Calculated properties

half-Heusler HoPtBi by DFT-PBE → density 12.44 g/cm³, energy above competing phases -165 meV/atom, states at Fermi level 0.04 per eV per atom
KTaSe3 [Pnma] by r2SCAN+rVV10 → formation energy -1.1 eV/atom
NbC (niobium carbide) [P6_3/mmc] by DFT-r2SCAN → bulk modulus 303 GPa [measured: NbC (Fm-3m): bulk modulus 300 GPa (ultrasonic)]
NbReO6 [C2/m], treated as non-magnetic by DFT-r2SCAN → theoretical band gap 2.7 eV